DFT results

low-density amorphous InGaZnO₄ (5.24 g/cm³), In atom (bonded to 6 O; 3.47 Å from the defect) at an O vacancy holding one H (charge +1; as H on metal; the missing O was bonded to 1 Ga and 2 Zn; nearest metals Ga at 1.9 Å, Zn at 2.1 Å, Zn at 2.2 Å, Zn at 3.0 Å and Ga at 3.0 Å); LAK on r²SCAN geometries (remark: such values missed their lab check, which had only other elements; a learned potential made the glass; includes a lasting rearrangement of the glass); ¹¹⁵In C_Q 297 MHz